DFT results

formula	case	theory	remark	result
5-layer stack of WS2 in AbA CaC BcB CaC AbA stacking	sites labeled bottom to top, uppercase for anions and lowercase for cations	rev-vdW-DF2 with spin-orbit coupling	not checked against measurements	mean electrostatic potential at layer 2's atoms minus layer 1's (from the bottom) 68.5 mV; mean electrostatic potential at layer 3's atoms minus layer 2's (from the bottom) 60.3 mV; mean electrostatic potential at layer 4's atoms minus layer 3's (from the bottom) -60.3 mV; mean electrostatic potential at layer 5's atoms minus layer 4's (from the bottom) -68.5 mV
8-layer stack of H-MoTe2 in AbA BcB CaC AbA BcB CaC AbA BcB stacking	sites labeled bottom to top, uppercase for anions and lowercase for cations	HSE06 on r²SCAN+rVV10 geometries	not checked against measurements	mean electrostatic potential at layer 2's atoms minus layer 1's (from the bottom) -42.8 mV; mean electrostatic potential at layer 3's atoms minus layer 2's (from the bottom) -52.5 mV; mean electrostatic potential at layer 4's atoms minus layer 3's (from the bottom) -52.9 mV; mean electrostatic potential at layer 5's atoms minus layer 4's (from the bottom) -52.9 mV; mean electrostatic potential at layer 6's atoms minus layer 5's (from the bottom) -53.0 mV; mean electrostatic potential at layer 7's atoms minus layer 6's (from the bottom) -52.8 mV